First-principles data

- Si<sub>6</sub>Ge<sub>5</sub>Sn in #1, neutral Si-site vacancy (site 3 of 6), 24-atom supercell, referenced to the pure elements: DFT (r2SCAN) (remark: doubtful) defect formation energy 2.06 eV
- W<sub>3</sub>MoS<sub>7</sub>Se in #156, neutral interstitial Se, 48-atom supercell, referenced to the pure elements: PBE+D3(BJ) defect formation energy 2.77 eV
- Sc4InGaN6 in C2/m, neutral Sc vacancy (site 1 of 2), 24-atom cell, from the pure elements: DFT (PBE) defect formation energy 8.59 eV
- Al<sub>3</sub>PAsSb in #156, neutral O interstitial defect, 24-atom supercell, referenced to the pure elements: DFT (PBE) (remark: doubtful: it includes the strain energy of another functional's geometry) defect formation energy -2.15 eV